Calculated properties

tetragonal Fe2AlSi [No. 123], iron-site copper (Cu(Fe)), 1 of 16 replaced; r2SCAN; DOS within ~0.4 eV of EF 0.632 states/eV per atom
Pd3Ni5Ge4 [Pm], neutral C interstitial, 24-atom cell; SG4; DOS within ~0.4 eV of EF 0.481 states/eV per atom
tetragonal TiAg4 [No. 87], (100)-oriented surface, film thickness 6.4 Å; HSEsol; work function 4.3 eV
orthorhombic La2OS2 [No. 36], (010)-oriented surface, film thickness 7.6 Å; HSE06; VBM depth below vacuum 5.3 eV
tetragonal Zr4RhGa [No. 97], (100)-oriented surface, film thickness 13.3 Å; r2SCAN; avg. NN distance rNN 2.722 angstrom; separation of the film's two opposite outermost atomic planes 11.52 angstrom; minimum interatomic distance 2.548 angstrom
orthorhombic Zn4Se3Te [No. 25], tellurium-site iodine (I(Te)), 1 of 4 replaced; PET-OMat-S+D3(BJ) (machine-learned potential); substitution energy -0.1 eV
triclinic HgTl4S2 [No. 2], (100)-oriented surface, film thickness 11.6 Å; HSE06; CBM depth below vacuum 2.9 eV
cubic MnZnFe4O8 [No. 216], neutral hydrogen at an interstitial site (H(i)), simulation box of 28 atoms; r2SCAN; DOS within ~0.4 eV of EF 0.299 states/eV per atom; spin polarization near the Fermi level -33.75 %; net μ_spin per cell 49 μ_B; maximum spin magnetic moment on a single atom 4.239 μ_B
tetragonal Ga3PAsSb [No. 115], neutral antisite phosphorus on the arsenic sublattice (P(As)), simulation box of 24 atoms; PBEsol; theoretical largest spacing between adjacent energy levels near the Fermi level 0.233 eV; theoretical E_gap (HOMO-LUMO) 0.233 eV
orthorhombic AlGa [No. 38], aluminum-site silicon (Si(Al)) (next to 8 Al and 2 Ga), 1 of 15 replaced; PET-OMAD-S (machine-learned potential); substitution energy 0.2 eV
Ca3Cu2O4Br2 [I4/mmm]; MGGAC; DOS within ~0.4 eV of EF 0.142 states/eV per atom
monoclinic Zn2CdHgTe2Se2 [No. 5]; HSE06; theoretical VBM–CBM gap 1.3 eV
tetragonal antiperovskite Li2HOCl, two-dimensional structure, 3-layer-thick film; LDA (remark: doubtful); work function 8.7 eV
tetragonal HfNb2CN2 [No. 107]; v2-sregTM; DOS within ~0.2 eV of EF 0.297 states/eV per atom
tetragonal Sr2PdNi3Sn4 [No. 115]; r²SCAN+rVV10; DOS within ~0.4 eV of EF 0.571 states/eV per atom
monoclinic SrAgBiSe3 [No. 11], (010)-oriented surface, film thickness 8.4 Å; LDA; CBM depth below vacuum 4.1 eV
trigonal W2Mo3AlN6 [No. 156], neutral antisite tungsten on the aluminum sublattice (W(Al)), 48-atom cell, chemical potentials of the pure elements; PET-OMAD-S (machine-learned potential); E_f 2.6 eV
CoNi2Al2, (001)-oriented film, ca. 7 Å thick, in the ordered crystal's own setting; HSE06; DOS within ~0.2 eV of EF 0.400 states/eV per atom
hexagonal Sc2Co3Ga [No. 194]; r²SCAN+rVV10; DOS within ~0.4 eV of EF 0.649 states/eV per atom; spin polarization near the Fermi level -27.61 %; maximum spin magnetic moment on a single atom 1.686 μ_B
monoclinic Ba6NO3F2 [No. 12], barium-site cesium (Cs(Ba)) (site 2 of 2), 1 of 18 replaced; BEEF-vdW; DOS within ~0.4 eV of EF 0.169 states/eV per atom
orthorhombic Ge3Si [No. 26], germanium-site gallium (Ga(Ge)) (site 3 of 3), 1 of 24 replaced; PBEsol; theoretical E_gap (HOMO-LUMO) 0.000 eV
rhombohedral Pt6Ga8Ge [No. 148], platinum-site iron (Fe(Pt)), 1 of 12 replaced; r2SCAN; unit cell dimension a 7.280 angstrom; cell parameter along the c axis 15.86 angstrom; average distance from the impurity site to the 11 nearest atoms 2.624 angstrom; relative change in volume per atom -1.804 %
Y2Ni6Al3Tl [C2/m]; PBEsol; heat of formation -0.5 eV per atom
tetragonal Ag5Cu2 [No. 139]; PBEsol; c33 146.4 GPa; c44 60.88 GPa; Poisson's ratio (Voigt–Reuss–Hill average) 0.368; longitudinal wave speed cL in a polycrystal 4.136 km s⁻¹; transverse acoustic velocity vT in polycrystalline form 1.892 km s⁻¹; ΘD (elastic) 256.6 K
tetragonal K4Ca4AsP3 [No. 107]; r2SCAN; alloy formation enthalpy from the P4/nmm parent compounds KCaAs and KCaP 0.715 meV/atom
SnSi5C6 [Pmm2]; HSE06; unit cell dimension a 3.149 angstrom; lattice parameter b 9.487 angstrom; cell parameter along the c axis 4.452 angstrom
orthorhombic BaBi2O6 [No. 70], (010)-oriented surface, film thickness 8.1 Å; optPBE-vdW; VBM depth below vacuum 6.6 eV
NaLiCO3 [P63/mmc]; evGW0@PBEsol; theoretical VBM–CBM gap 6.0 eV
Ca2NbPt3Ge4 [P-4m2], neutral H interstitial, 30-atom cell; r2SCAN; DOS within ~0.4 eV of EF 0.422 states/eV per atom
trigonal PdNiAuIn2 [No. 156], neutral antisite palladium on the indium sublattice (Pd(In)) (next to 3 Au and 6 Pd), simulation box of 30 atoms; r2SCAN; DOS within ~0.4 eV of EF 0.467 states/eV per atom
monoclinic Li3PS3O [No. 8]; r2SCAN (remark: doubtful: the cell and its end members may not have kept one structure); alloy formation enthalpy from the I-42m parent compounds Li3PO4 and Li3PS4 40.68 meV/atom
MnRhTe, (110)-oriented film, thickness: approx. 11 Å, indexing: ordered cell, substitution: Cd for outermost Mn; r2SCAN; DOS within ~0.2 eV of EF 0.481 states/eV per atom; spin polarization near the Fermi level 37.13 %; maximum spin magnetic moment on a single atom 4.080 μ_B